DFT results

We ran r2SCAN+rVV10 on the added Al atom (originally bonded to 5 F) carrying 2 dmae (the surface has 2 F fewer; dmae = 2-dimethylaminoethoxide) on α-AlF₃(011̄2) with one extra AlF₃ formula unit (1.92 nm² cell) and found that its atoms-in-molecules (AIM) Bader charge of Al is 2.62 e, its Σq_Bader over the ligands is -1.55 e, its outward shift of the Al atom is -0.14 Å, its shortest Al–surface bond length is 1.87 Å and its remaining surface coordination of the Al atom, ligands excluded is 3.